a-InGaZnO4 cooled at a rate of 270 × 10¹² K/s, Ga atom (bonded to 4 O at 1.82 to 1.90 Å), defect-free, quenched sample 1; r2SCAN (remark: such values missed their lab check; a learned potential made the glass); ⁷¹Ga quadrupole coupling C_Q (eQV_zz/h) 15.3 MHz; η_Q 0.48
amorphous InGaZnO_x (In/Ga/Zn molar ratio 1/3/6), Ga atom (bonded to 5 O at 1.86 to 2.03 Å), defect-free, quenched sample 2; r2SCAN (remark: such values missed their lab check; a learned potential made the glass); ⁷¹Ga quadrupole coupling C_Q (eQV_zz/h) -13.2 MHz; η_Q 0.72
amorphous InGaZnO_x (In/Ga/Zn molar ratio 4/2/3), Ga atom (bonded to 4 O; 3.33 Å from the defect) at interstitial H (charge +1; as a hydroxyl; nearest metals Zn at 2.5 Å, In at 2.6 Å, In at 2.9 Å, In at 3.1 Å and Ga at 3.2 Å); r2SCAN (remark: such values missed their lab check; a learned potential made the glass); ⁷¹Ga quadrupole coupling C_Q (eQV_zz/h) 17.0 MHz; η_Q 0.79
amorphous In-Ga-Zn oxide (In:Ga:Zn = 1:1:2), Ga atom (bonded to 3 O and 1 H; to 4 O without the defect; 1.76 Å from the defect) at an O vacancy holding one H (charge +1; as H on metal; the missing O was bonded to 2 Ga and 1 Zn; nearest metals Ga at 1.8 Å, Ga at 2.1 Å, Ga at 3.2 Å, Zn at 3.4 Å and Zn at 3.4 Å); HSE06 on r²SCAN geometries (remark: such values missed their lab check; a learned potential made the glass; includes a lasting rearrangement of the glass); ⁷¹Ga quadrupole coupling C_Q (eQV_zz/h) 25.9 MHz
a-GaZnO (Ga:Zn = 5:1), Ga atom (bonded to 4 O at 1.85 to 1.87 Å) (the lower in coupling of 2 such), defect-free, quenched sample 2; r2SCAN (remark: such values missed their lab check; a learned potential made the glass); ⁷¹Ga quadrupole coupling C_Q (eQV_zz/h) 14.2 MHz; η_Q 0.39
a-GaZnO (Ga:Zn = 1:1), Ga atom (bonded to 4 O; to 5 O without the defect; 3.67 Å from the defect) at interstitial H (charge +1; as a hydroxyl; nearest metals Zn at 2.4 Å, Zn at 2.4 Å, Zn at 2.5 Å, Ga at 2.6 Å and Ga at 2.7 Å); LAK on r²SCAN geometries (remark: such values missed their lab check; a learned potential made the glass; includes a lasting rearrangement of the glass); ⁷¹Ga quadrupole coupling C_Q (eQV_zz/h) 11.0 MHz
a-InGaO (In:Ga = 1:2), Ga atom (bonded to 5 O at 1.81 to 2.07 Å), defect-free, quenched sample 1; LAK on r²SCAN geometries (remark: such values missed their lab check; a learned potential made the glass); ⁷¹Ga quadrupole coupling C_Q (eQV_zz/h) -11.9 MHz
amorphous In-Ga-Zn oxide (In:Ga:Zn = 2:2:1), Ga atom (bonded to 5 O; 3.63 Å from the defect) at interstitial H (charge -1; as H on metal; nearest metals Ga at 1.7 Å, Zn at 1.7 Å, In at 3.0 Å, Ga at 3.0 Å and In at 3.2 Å); r2SCAN (remark: such values missed their lab check; a learned potential made the glass; usually not the lowest form at this charge; includes a lasting rearrangement of the glass); ⁷¹Ga quadrupole coupling C_Q (eQV_zz/h) 16.5 MHz; η_Q 0.33
a-GaZnO (Ga:Zn = 1:2), Ga atom (bonded to 4 O; 3.08 Å from the defect) at an O vacancy (charge 0; the missing O was bonded to 1 Ga and 2 Zn; nearest metals Ga at 1.5 Å, Zn at 1.6 Å, Zn at 2.0 Å, Ga at 3.1 Å and Zn at 3.6 Å); HSE06 on r²SCAN geometries (remark: such values missed their lab check; a learned potential made the glass); ⁷¹Ga quadrupole coupling C_Q (eQV_zz/h) 11.2 MHz
amorphous InGaZnO_x (In/Ga/Zn molar ratio 3/2/1), Ga atom (bonded to 4 O; 2.81 Å from the defect) at an O vacancy holding one H (charge -1; as H on metal; the missing O was bonded to 2 In and 1 Zn; nearest metals In at 2.0 Å, Zn at 2.3 Å, In at 2.5 Å, Ga at 2.8 Å and Ga at 3.4 Å); LAK on r²SCAN geometries (remark: such values missed their lab check; a learned potential made the glass; it may ionize in a larger cell; metals trap two of the electrons, and in HSE06 such forms are almost never as stable as charge +1); ⁷¹Ga quadrupole coupling C_Q (eQV_zz/h) -17.5 MHz
non-crystalline Ga2O3, Ga atom (bonded to 6 O; 3.83 Å from the defect) at an O vacancy (charge +2; the missing O was bonded to 4 Ga; nearest metals Ga at 2.1 Å, Ga at 2.2 Å, Ga at 2.3 Å, Ga at 2.4 Å and Ga at 3.3 Å); LAK on r²SCAN geometries (remark: such values missed their lab check; a learned potential made the glass); ⁷¹Ga quadrupole coupling C_Q (eQV_zz/h) -15.0 MHz
amorphous In-Ga-Zn oxide (In:Ga:Zn = 10:1:1), Ga atom (bonded to 4 O at 1.82 to 1.87 Å), defect-free, quenched sample 1; r²SCAN with semicore states (remark: such values missed their lab check; a learned potential made the glass); ⁷¹Ga quadrupole coupling C_Q (eQV_zz/h) -15.0 MHz
amorphous Ga-Zn oxide (Ga:Zn = 2:1), Ga atom (neighbours O at 1.85, 1.87 and 1.92 Å; H at 1.58 Å; nearest metal Zn at 2.81 Å; 1.58 Å from the defect) at an O vacancy holding one H (charge +1; as H on metal; the missing O was bonded to 2 Ga and 1 Zn; nearest metals Ga at 1.8 Å, Zn at 2.2 Å, Ga at 2.8 Å, Ga at 3.1 Å and Ga at 3.3 Å); LAK on r²SCAN geometries (remark: such values missed their lab check; a learned potential made the glass); ⁷¹Ga quadrupole coupling C_Q (eQV_zz/h) 19.1 MHz; η_Q 0.74
amorphous InGaZnO_x (In/Ga/Zn molar ratio 4/1/1), Ga atom (bonded to 4 O; 3.44 Å from the defect) at an O vacancy holding two H (charge 0; as two H on metals; the missing O was bonded to 3 In and 1 Ga; nearest metals In at 2.2 Å, In at 2.2 Å, In at 2.2 Å, Ga at 2.3 Å and In at 3.1 Å); LAK on r²SCAN geometries (remark: such values missed their lab check; a learned potential made the glass; the sign means little, as η is near 1); ⁷¹Ga quadrupole coupling C_Q (eQV_zz/h) 17.8 MHz
a-InGaO (In:Ga = 1:5), Ga atom (bonded to 5 O at 1.85 to 2.07 Å) (the lower in coupling of 2 such), defect-free, quenched sample 1; LAK on r²SCAN geometries (remark: such values missed their lab check; a learned potential made the glass); ⁷¹Ga quadrupole coupling C_Q (eQV_zz/h) -22.0 MHz
a-InGaO (In:Ga = 1:1), Ga atom (bonded to 5 O at 1.86 to 2.05 Å), defect-free, quenched sample 3; HSE06 on r²SCAN geometries (remark: such values missed their lab check; a learned potential made the glass); ⁷¹Ga quadrupole coupling C_Q (eQV_zz/h) -19.0 MHz
amorphous InGaZnO_x (In/Ga/Zn molar ratio 1/2/1), Ga atom (bonded to 5 O; 3.25 Å from the defect) at an O vacancy holding one H (charge -1; as H on metal; the missing O was bonded to 1 In, 1 Ga and 1 Zn; nearest metals Ga at 1.7 Å, In at 2.1 Å, Zn at 2.5 Å, Ga at 2.9 Å and Ga at 3.1 Å); r2SCAN (remark: such values missed their lab check; a learned potential made the glass; it may ionize in a larger cell; metals trap two of the electrons, and in HSE06 such forms are almost never as stable as charge +1); ⁷¹Ga quadrupole coupling C_Q (eQV_zz/h) 8.5 MHz; η_Q 0.80
amorphous InGaZnO_x (In/Ga/Zn molar ratio 2/1/2), Ga atom (bonded to 4 O at 1.82 to 1.87 Å), defect-free, quenched sample 2; LAK on r²SCAN geometries (remark: such values missed their lab check; a learned potential made the glass); ⁷¹Ga quadrupole coupling C_Q (eQV_zz/h) 10.0 MHz
amorphous InGaZnO_x (In/Ga/Zn molar ratio 1/4/1), Ga atom (bonded to 6 O; 2.56 Å from the defect) at an O vacancy holding two H (charge +2; as one H on metal and a hydroxyl; the missing O was bonded to 3 Ga; nearest metals Ga at 1.8 Å, Ga at 2.4 Å, Ga at 2.8 Å, Ga at 2.9 Å and Ga at 3.1 Å); HSE06 on r²SCAN geometries (remark: such values missed their lab check; a learned potential made the glass); ⁷¹Ga quadrupole coupling C_Q (eQV_zz/h) -12.1 MHz
amorphous InGaZnO_x (In/Ga/Zn molar ratio 1/3/2), Ga atom (bonded to 4 O; 2.28 Å from the defect) at interstitial H (charge -1; as H on metal; nearest metals In at 1.7 Å, Zn at 1.9 Å, Ga at 2.3 Å, Ga at 2.9 Å and In at 3.3 Å); r2SCAN (remark: such values missed their lab check; a learned potential made the glass; usually not the lowest form at this charge); ⁷¹Ga quadrupole coupling C_Q (eQV_zz/h) 21.5 MHz; η_Q 0.48
a-InGaO (In:Ga = 2:1), Ga atom (bonded to 4 O; to 5 O without the defect; 2.07 Å from the defect) at an O vacancy (charge +2; the missing O was bonded to 3 In and 1 Ga; nearest metals Ga at 2.1 Å, In at 2.4 Å, In at 2.6 Å, Ga at 3.2 Å and In at 3.3 Å); LAK on r²SCAN geometries (remark: such values missed their lab check; a learned potential made the glass); ⁷¹Ga quadrupole coupling C_Q (eQV_zz/h) -12.5 MHz